When VSnMnCl6 (space group P-31c, No. 163) is calculated with r2SCAN+U+rVV10, the electron density of states mass is 1.7 m_e, the effective density of conduction states at 300 K is 5.8e+19 per cm³, the distance to the next conduction band of its spin is 0.26 eV, the hole mass is 13 m_e, the hole density of states mass is 11 m_e and the effective density of valence states at 300 K is 9.3e+20 per cm³.

We ran r2SCAN+rVV10 on KAuTe2 (space group P4/mbm) and found that its electron density of states mass is 4.9 m_e, its effective density of conduction states at 300 K is 2.7e+20 per cm³, its distance to the next conduction band is 0.00 eV, its hole mass is 1.1 m_e, its hole density of states mass is 3.1 m_e and its effective density of valence states at 300 K is 1.4e+20 per cm³.

When UNiO4 (space group Imma, No. 74) is calculated with r2SCAN+U, the electron density of states mass is 10 m_e, the effective density of conduction states at 300 K is 7.9e+20 per cm³, the distance to the next conduction band of its spin is 0.00 eV, the hole mass is 3.3 m_e, the hole density of states mass is 3.8 m_e and the effective density of valence states at 300 K is 1.8e+20 per cm³.

We ran r2SCAN on EuAsO2Cl (space group P2_1/m, No. 11) and found that its electron density of states mass is 2.1 m_e, its effective density of conduction states at 300 K is 7.6e+19 per cm³, its distance to the next conduction band of its spin is 0.28 eV, its distance to the conduction bottom of the other spin is 0.07 eV, its hole density of states mass is 30 m_e and its effective density of valence states at 300 K is 4.1e+21 per cm³.

We ran r2SCAN+U on MgCoFe2Ti3(PO4)6 (space group P1) and found that its electron density of states mass is 11 m_e, its effective density of conduction states at 300 K is 9.3e+20 per cm³, its distance to the next conduction band of its spin is 0.19 eV, its distance to the conduction bottom of the other spin is 0.24 eV, its hole density of states mass is 15 m_e and its effective density of valence states at 300 K is 1.4e+21 per cm³.

We ran r2SCAN+rVV10 on AgTmCaTe3 (space group P2_1/m, No. 11) and found that its electron density of states mass is 0.46 m_e, its effective density of conduction states at 300 K is 7.8e+18 per cm³, its distance to the next conduction band is 0.28 eV, its hole mass is 0.42 m_e, its hole density of states mass is 0.69 m_e and its effective density of valence states at 300 K is 1.4e+19 per cm³.

We ran r2SCAN on wurtzite lithium bromide and found that its electron density of states mass is 0.42 m_e, its effective density of conduction states at 300 K is 6.7e+18 per cm³, its distance to the next conduction band is 1.90 eV, its hole mass is 2.1 m_e, its hole density of states mass is 2.6 m_e and its effective density of valence states at 300 K is 1.1e+20 per cm³.

We ran r2SCAN+rVV10 on C6PF15 (space group R-3, No. 148) and found that its electron density of states mass is 26 m_e, its effective density of conduction states at 300 K is 3.3e+21 per cm³, its distance to the next conduction band is 0.00 eV, its hole density of states mass is 22 m_e, its effective density of valence states at 300 K is 2.6e+21 per cm³ and its distance to the next valence band is 0.67 eV.

We ran r2SCAN+rVV10 on CrKP2Se5S2 (space group C2, No. 5) and found that its electron density of states mass is 2.6 m_e, its effective density of conduction states at 300 K is 1e+20 per cm³, its distance to the next conduction band of its spin is 0.03 eV, its hole mass is 2.0 m_e, its hole density of states mass is 5.3 m_e and its effective density of valence states at 300 K is 3.1e+20 per cm³.

When Ru2Tl4OCl10 (space group I4/mmm, No. 139) is calculated with r2SCAN+rVV10, the electron density of states mass is 12 m_e, the effective density of conduction states at 300 K is 1.1e+21 per cm³, the distance to the next conduction band of its spin is 0.00 eV, the hole mass is 0.94 m_e, the hole density of states mass is 0.97 m_e and the effective density of valence states at 300 K is 2.4e+19 per cm³.

When C26H16N6 (space group P-1, No. 2) is calculated with r2SCAN+rVV10, the electron density of states mass is 6.8 m_e, the effective density of conduction states at 300 K is 4.4e+20 per cm³, the distance to the next conduction band is 0.89 eV, the hole mass is 6.5 m_e, the hole density of states mass is 9.3 m_e and the effective density of valence states at 300 K is 7.1e+20 per cm³.

When C17H15BrN2O3 (space group P-1) is calculated with r2SCAN+rVV10, the electron density of states mass is 8.2 m_e, the effective density of conduction states at 300 K is 5.9e+20 per cm³, the distance to the next conduction band is 0.04 eV, the hole mass is 6.1 m_e, the hole density of states mass is 8.7 m_e and the effective density of valence states at 300 K is 6.4e+20 per cm³.

When La3As2O7Br (space group P4_2/mnm, No. 136) is calculated with r2SCAN, the electron density of states mass is 1.0 m_e, the effective density of conduction states at 300 K is 2.5e+19 per cm³, the distance to the next conduction band is 0.23 eV, the hole mass is 1.3 m_e, the hole density of states mass is 1.5 m_e and the effective density of valence states at 300 K is 4.7e+19 per cm³.

We ran r2SCAN+U on MnWO3Cl2 (space group Cmcm) and found that its electron density of states mass is 2.0 m_e, its effective density of conduction states at 300 K is 7.2e+19 per cm³, its distance to the next conduction band of its spin is 0.03 eV, its hole mass is 2.8 m_e, its hole density of states mass is 6.3 m_e and its effective density of valence states at 300 K is 3.9e+20 per cm³.

We ran r2SCAN on K3CsAs2O5 (space group Cm, No. 8) and found that its electron density of states mass is 1.5 m_e, its effective density of conduction states at 300 K is 4.5e+19 per cm³, its distance to the next conduction band is 0.29 eV, its hole mass is 3.4 m_e, its hole density of states mass is 3.8 m_e and its effective density of valence states at 300 K is 1.9e+20 per cm³.

We ran r2SCAN+rVV10 on TlKCsSb (space group Amm2, No. 38) and found that its electron density of states mass is 1.3 m_e, its effective density of conduction states at 300 K is 3.8e+19 per cm³, its distance to the next conduction band is 1.38 eV, its hole mass is 0.88 m_e, its hole density of states mass is 2.1 m_e and its effective density of valence states at 300 K is 7.4e+19 per cm³.